Crystal  Symmetry  Case  Theory  Remark  N↑ − N↓ in the atom's Voronoi cell [electrons]
4H-SiC  -  interstitial Ru (Ruᵢ), 4H polytype, charge -1, spin 1/2, about C1 symmetry, nucleus: Si with 3 C at 1.85 to 1.96 Å and 1 Ru at 2.16 Å, 2.16 Å from the atom with the most spin  PBEsol on HSE06 geometries  -  0.038
ferroelectric orthorhombic HfO₂  -  Ti atom occupying a Hf lattice site adjacent to a Si atom occupying a Hf lattice site (TiHf–SiHf), charge +1, spin 1/2, about C1 symmetry, nucleus: Hf with 7 O at 2.00 to 2.58 Å, 2.58 Å from the atom with the most spin  DD-PBE0 on HSE06 geometries  a lower, rearranged state exists; the electron may be partly the host's own  -0.003
monoclinic ZrO2  P21/c  Rh on Zr's site, charge +1, spin 1, about C1 symmetry, nucleus: Rh with 6 O at 1.82 to 2.14 Å, part of the defect and with the most spin  DD-PBE0 on HSE06 geometries  -  1.120
ordered Hf₀.₅Zr₀.₅O₂  Pc  Y atom occupying a Hf lattice site adjacent to a W atom occupying a Hf lattice site (YHf–WHf), polar orthorhombic phase, Hf and Zr in alternate (001) planes, charge 0, spin 1/2, about C1 symmetry, nucleus: Zr with 7 O at 2.02 to 2.27 Å, 3.41 Å from the atom with the most spin  DD-PBE0 on HSE06 geometries  -  0.008